## Ag4 cluster on Al(111), lowest form found, unreacted with the surface
PBEsol results
remark: the same calculation in r2SCAN+rVV10 missed its lab check
energy per atom to break the cluster up completely into isolated adatoms on the surface: 0.29 eV
ΔE for detaching one adatom to infinite separation on the surface: 0.39 eV
E_form per atom (vs. bulk metal): 0.29 eV
E_bind per atom, free-atom reference (positive = stable): 2.79 eV
E_2 + E_2 − EN (adsorbed clusters, N the total number of atoms): 0.55 eV